{"compound": "Na2BeSiO4", "space_group": "P21/c, monoclinic", "method": "r2SCAN with HSE06 band edges", "remark": "only lower bounds", "p-type doping limit above the VBM [eV]": 0.71, "E_C − E_F at the n-type dopability limit [eV]": 0.67}
{"compound": "double perovskite Ba2DySbO6", "method": "r2SCAN with HSE06 band edges", "p-type doping limit above the VBM [eV]": 0.72, "E_C − E_F at the n-type dopability limit [eV]": 1.52}
{"compound": "BeSnAsP", "space_group": "I212121, orthorhombic", "method": "r2SCAN with HSE06 band edges", "p-type doping limit above the VBM [eV]": -0.24, "E_C − E_F at the n-type dopability limit [eV]": 0.07}
{"compound": "Cu2ZnSnSeS3", "space_group": "P1, triclinic", "method": "r2SCAN with HSE06 band edges", "p-type doping limit above the VBM [eV]": 0.13, "E_C − E_F at the n-type dopability limit [eV]": 0.45}